## hexagonal Au3 Nb4 (space group P6/mmm, no. 191)
PBEsol results
bulk modulus: 201 GPa

## tetragonal Ga2 Ge1 N4 Zn1 (space group I-42m, no. 121)
PET-OMat-S (machine-learned potential) results
bulk modulus: 163 GPa

## rhombohedral I5 In4 Na1 (space group R-3m, no. 166)
HSE06 results
bulk modulus: 14 GPa

## orthorhombic Ga1 Mn3 (space group Pmm2, no. 25)
HSE06 results
bulk modulus: 57 GPa

## trigonal Br2 H4 Pb3 (space group P-3m1, no. 164)
r2SCAN results
bulk modulus: 18 GPa

## tetragonal Mn1 Pd4 Ti3 (space group P4/mmm, no. 123)
PET-OMat-S (machine-learned potential) results
bulk modulus: 156 GPa

## triclinic C8 Co1 Fe1 La6 (space group P-1, no. 2)
PET-OMat-S (machine-learned potential) results
bulk modulus: 89 GPa

## tetragonal Co1 Os1 Sn4 (space group I422, no. 97)
PET-OMat-S (machine-learned potential) results
bulk modulus: 118 GPa

## orthorhombic Br1 I2 Na3 (space group Imm2, no. 44)
PET-OMat-S (machine-learned potential) results
bulk modulus: 12 GPa

## orthorhombic Sb1 Sc2 Se1 (space group Pmmn, no. 59)
PBEsol results
bulk modulus: 78 GPa

## tetragonal Co4 In3 Li1 (space group P4/mmm, no. 123)
PET-OMat-S (machine-learned potential) results
bulk modulus: 106 GPa

## SiBr3 (space group R-3)
vdW-DF2 results
bulk modulus: 12 GPa

## WHfO4 (space group P213)
PET-OMat-S (machine-learned potential) results
bulk modulus: 5 GPa

## NbCu (space group P4/mmm)
MACE-MPA-0 (machine-learned potential) results
bulk modulus: 157 GPa

## orthorhombic Ba1 Cu2 Ge1 S4 (space group I222, no. 23)
r2SCAN results
bulk modulus: 37 GPa

## tetragonal Al5 Co4 Ni1 (space group P4/mmm, no. 123)
PET-OMat-S (machine-learned potential) results
bulk modulus: 171 GPa

## orthorhombic Al4 As3 Ga4 P5 (space group Pmm2, no. 25)
SevenNet-0 (machine-learned potential) results
bulk modulus: 75 GPa

## orthorhombic Al1 Ir1 O4 (space group Pmmn, no. 59)
MACE-MPA-0 (machine-learned potential) results
bulk modulus: 194 GPa

## monoclinic Co1 Rb1 Se2 (space group C2/c, no. 15)
SevenNet-0 (machine-learned potential) results
bulk modulus: 12 GPa

## orthorhombic Mg4 S1 Se2 Te1 (space group Ama2, no. 40)
N12 results
bulk modulus: 46 GPa

## cubic Ag1 Nb3 (space group Pm-3n, no. 223)
PBEsol results
bulk modulus: 181 GPa

## rhombohedral Mo1 S2 (space group R-3m, no. 166), constrained to the NbS2 lattice
HSE06+D3(BJ) results
bulk modulus: 36 GPa
experiment: unstrained Mo1 S2 (P63/mmc): bulk modulus 53.4 GPa

## rhombohedral Al1 O3 Sb1 (space group R3m, no. 160)
r2SCAN results
bulk modulus: 118 GPa

## monoclinic C5H8Cl8Nb2O5 (space group P21/c, no. 14)
rVV10 results
bulk modulus: 12 GPa